DFT results

According to ωB97M-V with measured sublimation enthalpies and rev-vdW-DF2's formation energy of the solid, the reaction W(C6H6)2(g) + 2 SiH4(g) → WSi2(s) + 2 C6H6(g) + 4 H2(g) (remark: this method missed its lab check) has a heat of reaction at 298 K (ΔH) of -4.14 eV.

According to CCSD(T) with measured sublimation enthalpies, the reaction Mo(N(CH3)2)4(g) + 4 H2(g) → Mo(s) + 2 N2(g) + 8 CH4(g) has a heat of reaction at 298 K (ΔH) of -7.58 eV.

At the CCSD(T) with measured sublimation enthalpies and rev-vdW-DF2's formation energy of the solid level, the reaction NiCp2(g) + 3 SiH2Cl2(g) → NiSi(s) + 2 SiCl2(g) + 5 C2H2(g) + 2 H2(g) + 2 HCl(g) shows a heat of reaction at 298 K (ΔH) of 12.36 eV.

At the CCSD(T) with measured sublimation enthalpies and rev-vdW-DF2's formation energy of the solid level, the reaction 2 Ru(chd)(CO)3(g) + 3 SiH2I2(g) → Ru2Si3(s) + 2 chd(g) + 6 CO(g) + 3 H2(g) + 3 I2(g) (chd: 1,3-cyclohexadiene) shows a heat of reaction at 298 K (ΔH) of 4.21 eV.

According to ωB97M-V with measured sublimation enthalpies and rev-vdW-DF2's formation energy of the solid, the reaction Sc(Me-amd)Cp2(g) + 3 Al(C2H5)3(g) → Al3Sc(s) + 12/5 CpH(g) + 9 C2H4(g) + 2 HCN(g) + 29/5 H2(g) (Me-amd: N,N'-dimethylacetamidinate) (remark: this method missed its lab check) has a heat of reaction at 298 K (ΔH) of 13.36 eV.

According to ωB97M(2) with measured sublimation enthalpies and rev-vdW-DF2's formation energy of the solid, the reaction Ta(N(CH3)2)5(g) + 4 SiH2I2(g) → TaSi2(s) + 2 SiI4(g) + 5 HCN(g) + 13/2 H2(g) + 5 CH4(g) (remark: the same calculation in ωB97M-V missed its lab check) has a heat of reaction at 298 K (ΔH) of 3.73 eV.

At the ωB97M(2) with measured sublimation enthalpies level, the reaction Ru(CH3)Cp(CO)2(g) + 8 CH3CH(CH3)OH(g) → Ru(s) + 8 CH3C(CH2)OH(g) + 2 CO(g) + 6 CH4(g) (remark: the same calculation in ωB97M-V missed its lab check) shows a heat of reaction at 298 K (ΔH) of 4.39 eV.

According to ωB97M-V with measured sublimation enthalpies, the thermal decomposition of gaseous Ni(PF3)4 to solid nickel and 4 PF3(g) (remark: this method missed its lab check) has a heat of reaction at 298 K (ΔH) of 1.01 eV.

At the ωB97M(2) with measured sublimation enthalpies and rev-vdW-DF2's formation energy of the solid level, the reaction Ni(iPr-amd)2(g) + 2 SiH2I2(g) → NiSi2(s) + 2 CH3CH(CH3)NCCH2(g) + 2 CH3CN(g) + C2H2(g) + 4 H2(g) + 4 HI(g) (iPr-amd: N,N'-diisopropylacetamidinate) (remark: the same calculation in ωB97M-V missed its lab check) shows a heat of reaction at 298 K (ΔH) of 8.94 eV.

According to CCSD(T) with measured sublimation enthalpies, the reaction Rh(hfac)(CO)2(g) + 2 NH3(g) → Rh(s) + CF3CHO(g) + 2 HCN(g) + 3 CO(g) + 1/2 H2(g) + 3 HF(g) (hfac: hexafluoroacetylacetonate) has a heat of reaction at 298 K (ΔH) of 3.01 eV.

At the CCSD(T) with measured sublimation enthalpies and rev-vdW-DF2's formation energy of the solid level, the reaction Pt(CH3)2(cod)(g) + SiH3N(CH3)2(g) → PtSi(s) + CH3NCH2(g) + 5 C2H2(g) + 6 H2(g) (cod: 1,5-cyclooctadiene) shows a heat of reaction at 298 K (ΔH) of 10.36 eV.

According to ωB97M-V with measured sublimation enthalpies and rev-vdW-DF2's formation energy of the solid, the reaction IrH(PF3)4(g) + 2 SiH3Cl(g) → IrSi(s) + 4 PF3(g) + SiCl2(g) + 7/2 H2(g) (remark: this method missed its lab check) has a heat of reaction at 298 K (ΔH) of 2.27 eV.

At the ωB97M-V with measured sublimation enthalpies and rev-vdW-DF2's formation energy of the solid level, the deposition of MoSi2(s) from Mo(C6H6)2(g) and 2/3 Si3H8(g), releasing 2 C6H6(g) and 8/3 H2(g) (remark: this method missed its lab check) shows a heat of reaction at 298 K (ΔH) of -4.09 eV.

According to ωB97M-V with measured sublimation enthalpies and rev-vdW-DF2's formation energy of the solid, IrF6(g) + 4 Al(CH3)3(g) → IrAl(s) + 3 Al(CH3)F2(g) + 9 CH3(g) (remark: this method missed its lab check) has a heat of reaction at 298 K (ΔH) of -1.80 eV.

According to ωB97M-V with measured sublimation enthalpies, the reaction Ir(acac)(CO)2(g) + 19/2 O3(g) → Ir(s) + 3 CO2(g) + 4 CO(g) + 19/2 O2(g) + 7/2 H2O(g) (acac: acetylacetonate) (remark: this method missed its lab check) has a heat of reaction at 298 K (ΔH) of -36.27 eV.

According to ωB97M-V with measured sublimation enthalpies and rev-vdW-DF2's formation energy of the solid, the reaction Ti(N(CH3)2)4(g) + Al(C2H5)3(g) → TiAl(s) + 2 HN(CH3)2(g) + 2 CH3NCH2(g) + 3 C2H4(g) + 3/2 H2(g) (remark: this method missed its lab check) has a heat of reaction at 298 K (ΔH) of 4.90 eV.

At the ωB97M-V with measured sublimation enthalpies and rev-vdW-DF2's formation energy of the solid level, the reaction Ni(CH2CHCH2)2(g) + AlI3(g) → NiAl(s) + 3 C2H2(g) + 1/2 H2(g) + 3 HI(g) (remark: this method missed its lab check) shows a heat of reaction at 298 K (ΔH) of 6.24 eV.

At the ωB97M-V with measured sublimation enthalpies and rev-vdW-DF2's formation energy of the solid level, the reaction Ru(chd)(CO)3(g) + 6 Al(C2H5)3(g) → RuAl6(s) + C6H6(g) + 9 C2H4(g) + 9 C2H6(g) + 3 CO(g) + H2(g) (chd: 1,3-cyclohexadiene) (remark: this method missed its lab check) shows a heat of reaction at 298 K (ΔH) of 0.72 eV.

According to ωB97M-V with measured sublimation enthalpies and rev-vdW-DF2's formation energy of the solid, the reaction Co(iPr-amd)2(g) + 2 SiH2Cl2(g) → CoSi2(s) + 2 CH3CCH(g) + 4 CH3CN(g) + C2H4(g) + 5 H2(g) + 4 HCl(g) (iPr-amd: N,N'-diisopropylacetamidinate) (remark: this method missed its lab check) has a heat of reaction at 298 K (ΔH) of 10.69 eV.

At the CCSD(T) with measured sublimation enthalpies and rev-vdW-DF2's formation energy of the solid level, the reaction NbCp(CO)4(g) + 2 SiH3CH3(g) → NbSi2(s) + 5/3 CH3CCH(g) + 4 CO(g) + 7/6 H2(g) + 2 CH4(g) shows a heat of reaction at 298 K (ΔH) of 1.62 eV.

At the ωB97M-V with measured sublimation enthalpies and rev-vdW-DF2's formation energy of the solid level, the reaction 5 Nb(CH3O)5(g) + 3 SiHCl3(g) → Nb5Si3(s) + 25 CO(g) + 69/2 H2(g) + 9 HCl(g) (remark: this method missed its lab check) shows a heat of reaction at 298 K (ΔH) of 39.71 eV.

At the CCSD(T) with measured sublimation enthalpies and rev-vdW-DF2's formation energy of the solid level, the reaction 3 Ir(CH2CHCH2)3(g) + 10 SiH3Cl(g) → Ir3Si5(s) + 9 CH3CHCH2(g) + 5 SiCl2(g) + 21/2 H2(g) shows a heat of reaction at 298 K (ΔH) of -4.25 eV.

At the ωB97M(2) with measured sublimation enthalpies and rev-vdW-DF2's formation energy of the solid level, the reaction 2 Ni(iPr-dad)2(g) + SiCl4(g) → Ni2Si(s) + 4 CH3CN(g) + 10 C2H4(g) + 4 HCN(g) + 2 H2(g) + 4 HCl(g) (iPr-dad: 1,4-diisopropyl-1,4-diazabutadiene) (remark: the same calculation in ωB97M-V missed its lab check) shows a heat of reaction at 298 K (ΔH) of 15.96 eV.

At the CCSD(T) with measured sublimation enthalpies and rev-vdW-DF2's formation energy of the solid level, the reaction 3 MoH2Cp2(g) + SiH4(g) → Mo3Si(s) + 6 CpH(g) + 2 H2(g) shows a heat of reaction at 298 K (ΔH) of -1.69 eV.

According to ωB97M-V with measured sublimation enthalpies and rev-vdW-DF2's formation energy of the solid, the reaction RuF5(g) + 9/2 SiHCl3(g) → RuSi(s) + 9/4 SiCl4(g) + 5/4 SiF4(g) + 9/2 HCl(g) (remark: this method missed its lab check) has a heat of reaction at 298 K (ΔH) of -10.13 eV.

At the ωB97M(2) with measured sublimation enthalpies and rev-vdW-DF2's formation energy of the solid level, the reaction Ni(iPr-dad)2(g) + 3 Al(CH3)3(g) → NiAl3(s) + 6 CH3CCH(g) + 3/2 C2H2(g) + 4 HCN(g) + 14 H2(g) (iPr-dad: 1,4-diisopropyl-1,4-diazabutadiene) (remark: the same calculation in ωB97M-V missed its lab check) shows a heat of reaction at 298 K (ΔH) of 21.65 eV.

According to ωB97M(2) with measured sublimation enthalpies and rev-vdW-DF2's formation energy of the solid, the reaction Ta((CH3)3CN)(N(CH3)2)3(g) + 3 AlH3(N(CH3)3)(g) → Al3Ta(s) + (CH3)3CNH2(g) + 3 N(CH3)3(g) + 3 CH3NCH2(g) + 5 H2(g) (remark: the same calculation in ωB97M-V missed its lab check) has a heat of reaction at 298 K (ΔH) of 3.47 eV.

At the ωB97M-V with measured sublimation enthalpies and rev-vdW-DF2's formation energy of the solid level, the reaction 3 AlH(CH3)2(g) + CoCl2(g) → CoAl(s) + 2 AlH(CH3)Cl(g) + 1/2 H2(g) + 4 CH3(g) (remark: this method missed its lab check) shows a heat of reaction at 298 K (ΔH) of 2.13 eV.

According to CCSD(T) with measured sublimation enthalpies and rev-vdW-DF2's formation energy of the solid, the reaction 7 AlH3(N(CH3)3)(g) + TiBr4(g) → Al3Ti(s) + 4 AlH2Br(g) + 7 N(CH3)3(g) + 13/2 H2(g) has a heat of reaction at 298 K (ΔH) of 2.59 eV.

According to ωB97M-V with measured sublimation enthalpies and rev-vdW-DF2's formation energy of the solid, the reaction 2 Rh(CH2CHCH2)3(g) + 9 AlH3(N(CH3)3)(g) → Rh2Al9(s) + 9 N(CH3)3(g) + 9 C2H4(g) + 21/2 H2(g) (remark: this method missed its lab check) has a heat of reaction at 298 K (ΔH) of -5.15 eV.

At the ωB97M(2) with measured sublimation enthalpies level, the deposition of solid Nb from NbF5 vapor and 5/3 equiv of gaseous SiH3CH3 with 5/3 SiF3CH3 and 5/2 H2 as gaseous byproducts (remark: the same calculation in ωB97M-V missed its lab check) shows a heat of reaction at 298 K (ΔH) of -3.07 eV.